Calculated properties

In2Al2As3Sb (P3m1), Se substituting for Sb, 1 in 4
functional: DFT (PBEsol)
calculated width of the largest electronic gap close to EF: 0.219 eV
calculated energy gap between occupied and unoccupied states: 0.000 eV

TaNbC2 (P-1), neutral C vacancy (site 3 of 5), 32-atom cell
functional: r2SCAN meta-GGA
mean radial displacement of the defect's first coordination shell (positive outward): 0.052 Å
largest displacement of a host atom: 0.059 Å

O4ScTa (P2_1)
functional: DFT (PBEsol)
lowest optical-branch frequency at the BZ center (negative for an imaginary mode): 122.4 cm^-1
mean high-frequency relative permittivity: 5.623
directionally averaged long-wavelength refractive index: 2.371

In3AlN4 (Amm2), neutral N vacancy (next to 2 Al and 2 In), 32-atom cell
functional: r2SCAN meta-GGA
mean radial displacement of the defect's first coordination shell (positive outward): 0.145 Å
largest displacement of a host atom: 0.408 Å

Cu2GeHgSSe3(010) surface (Cm), 4.0 Å film
functional: DFT-LDA
remark: doubtful: it includes the strain energy of another functional's geometry
γ_surf: 0.56 J/m²

Hf2MoPd (Fm-3m), (110) surface, 6.9 Å film
functional: r2SCAN meta-GGA
average nearest-neighbor distance: 2.788 Å
film thickness t from the outermost nuclear positions: 4.545 Å
shortest interatomic contact: 2.772 Å

Hf4NiGe4 (C2/m), (110) surface, 6.9 Å film
functional: HSE06 hybrid DFT
remark: doubtful: it includes the strain energy of another functional's geometry
γ_surf: 2.21 J/m²

α-La2O9W2, K atom occupying a W lattice site (KW) (5-fold site), 1 in 4
functional: r2SCAN+D3(BJ)
energy of substitution: 12.74 eV

N2ScZr(11-20) surface (R-3m), 6.4 Å film
functional: WC
remark: doubtful: it includes the strain energy of another functional's geometry
γ_surf: 3.12 J/m²

Hf4IrPd (P4/mcc)
functional: DFT-LDA
near-Fermi-level density of states (DOS, window half-width ≈ 0.4 eV): 1.115 states/eV per atom

MgAuBiTe3 (P21/m)
functional: HSE06 hybrid DFT
near-Fermi-level density of states (DOS, window half-width ≈ 0.4 eV): 0.231 states/eV per atom

V3PtN (C2/m), (110) surface, 10.6 Å film
functional: r2SCAN meta-GGA
average nearest-neighbor distance: 2.083 Å
film thickness t from the outermost nuclear positions: 9.646 Å
shortest interatomic contact: 1.903 Å

InPd6Sb (P-6m2), neutral N interstitial defect (N(i)), 24-atom cell, from the pure elements
functional: HSE06 hybrid DFT
remark: doubtful: it includes the strain energy of another functional's geometry
defect formation energy: 3.11 eV

Ta4CN (C2/m), (010) surface, 7.7 Å film
functional: HISS
near-Fermi-level density of states (DOS, window half-width ≈ 0.2 eV): 0.434 states/eV per atom

Fe2Ni3Pt3 (F222)
functional: WC
near-Fermi-level density of states (DOS, window half-width ≈ 0.4 eV): 0.897 states/eV per atom
spin polarization near the Fermi level: -54.43 %
maximum local spin moment: 3.076 μ_B

Al4Mo (Cm), Fe atom occupying an Al lattice site (FeAl) (site 2 of 7), 1 in 24
functional: r2SCAN meta-GGA
near-Fermi-level density of states (DOS, window half-width ≈ 0.4 eV): 0.330 states/eV per atom
spin polarization near the Fermi level: 10.43 %
net μ_spin per cell: 3.512 μ_B
maximum local spin moment: 3.060 μ_B